crystal	case	theory	remark	desorption energy of the etching product [eV]
β-ZrF4(-111)	reaction Zr(Me2amd)2* + 2 F* → Zr vacancy + ZrF2(Me2amd)2(g) (Me2amd = N,N'-dimethylacetamidinate) at a top Zr atom (originally bonded to 6 F), 1.80 nm² cell	rev-vdW-DF2//r2SCAN+rVV10	not checked against measurements	1.90
YF3(010) slab	reaction Y(Me2amd)3* → Y vacancy + Y(Me2amd)3(g) (Me2amd = N,N'-dimethylacetamidinate) at a top Y atom (originally bonded to 8 F), 1.66 nm² cell	RPBE//r2SCAN+rVV10	not checked against measurements; a state may be metastable	-0.95
fluorinated monoclinic ZrO2(-111), with 18.0 F per nm²	reaction Zr(CF3COO)3* + F* → Zr vacancy + ZrF(CF3COO)3(g) at a top Zr atom (originally bonded to 6 F; already out on the surface, 6.4 Å from its lattice site), in a rebuilt form of the surface, 1.33 nm² cell	r2SCAN+rVV10	not checked against measurements; includes a rearrangement of the surface; the surface has many rebuilt forms, and lower ones may exist; the surface is metastable, as it has a lower form	4.04
β-ZrF4(100) with one extra ZrF4 unit	reaction Zr(NH2)2* + 2 F* → ZrF2(NH2)2(g) at the added Zr atom (originally bonded to 6 F), 1.54 nm² cell	ωB97M-V//r2SCAN+rVV10	not checked against measurements; a state may be metastable	3.05
HfOF2 in amorphous form	reaction HfH* + 3 F* → Hf vacancy + HfHF3(g) at a top Hf atom (originally bonded to 6 F), 1.39 nm² cell	HSE06-D3(BJ)//r2SCAN+rVV10	not checked against measurements; one site of one small amorphous model	2.52
GaF3(01-12) with an extra GaF3 formula unit	reaction Ga(PMe3)* + 3 F* → GaF3(PMe3)(g) at the added Ga atom (originally bonded to 6 F), 2.01 nm² cell	ωB97M-V//r2SCAN+rVV10	not checked against measurements; a state may be metastable	3.07
MnCl2(10-14)	reaction Mn(en)* + 2 Cl* → Mn vacancy + MnCl2(en)(g) (en = ethylenediamine) at a top Mn atom (originally bonded to 5 Cl), 1.58 nm² cell	ωB97M-V//r2SCAN+rVV10	not checked against measurements	2.96
bare (0001) face of alpha-phase Al2O3	reaction AlCl3(NMe3)* + 3 H* (on O) → Al vacancy holding 3 H + AlCl3(NMe3)(g) at a top Al atom (originally bonded to 3 O), 1.37 nm² cell	ωB97M-V//r2SCAN+rVV10	not checked against measurements; a state may be metastable	2.40
chlorinated monoclinic HfO2(-111), with 9.2 Cl per nm²	reaction Hf(dmpe)* + 4 Cl* → Hf vacancy + HfCl4(dmpe)(g) (dmpe = 1,2-bis(dimethylphosphino)ethane) at a top Hf atom (originally bonded to 4 O and 3 Cl), 1.31 nm² cell	HSE06-D3(BJ)//r2SCAN+rVV10	not checked against measurements; includes the strain of a crowded layer; may include a rearrangement of the surface	2.08
InF3(01-12) slab	reaction In(CH3CN)* + 3 F* → In vacancy + InF3(CH3CN)(g) at a top In atom (originally bonded to 6 F), 1.17 nm² cell	HSE06-D3(BJ)//r2SCAN+rVV10	not checked against measurements	4.56
F-terminated bixbyite In2O3(111) (3.4 F nm⁻²)	reaction In(dmae)3* → In vacancy + In(dmae)3(g) (dmae = 2-dimethylaminoethoxide) at a top In atom (originally bonded to 3 O and 3 F), 1.78 nm² cell	r2SCAN+rVV10	not checked against measurements; a state may be metastable; crowded by its periodic images	6.57
NiF2(110) slab	reaction Ni(NH3)2* + 2 F* → Ni vacancy + NiF2(NH3)2(g) at a top Ni atom (originally bonded to 5 F), 1.20 nm² cell	r2SCAN+rVV10	not checked against measurements; a structure isn't fully relaxed; another spin state is close in energy	5.11
SnF4(001) slab	reaction Sn(SCH3)4* → Sn vacancy + Sn(SCH3)4(g) at a top Sn atom (originally bonded to 6 F), 1.65 nm² cell	r2SCAN+rVV10	not checked against measurements; a state may be metastable	3.80
fluorinated MgO(111), with 13.1 F per nm²	reaction MgCl* + F* → Mg vacancy + MgFCl(g) at a top Mg atom (originally bonded to 3 O and 3 F), 1.22 nm² cell	RPBE//r2SCAN+rVV10	not checked against measurements	4.00
β-PbF2(111) surface	reaction PbCl2* → Pb vacancy + PbCl2(g) at a top Pb atom (originally bonded to 7 F), 1.35 nm² cell	rev-vdW-DF2//r2SCAN+rVV10	not checked against measurements; may include a rearrangement of the surface; the vacancy's form may be peculiar to r2SCAN+rVV10	2.74
adatom-bearing Ni(111)	reaction Ni(PF3)4* → Ni(PF3)4(g) at the added Ni atom (originally bonded to 3 Ni), 1.30 nm² cell	RPBE//r2SCAN+rVV10	not checked against measurements; a state may be metastable	-0.53
5-coordinate surface site on α-AlF3(01-12)	reaction Al(dmae)* + 2 F* → Al vacancy + AlF2(dmae)(g) (dmae = 2-dimethylaminoethoxide) at a top Al atom (originally bonded to 5 F), 1.92 nm² cell	r2SCAN+rVV10	not checked against measurements	5.77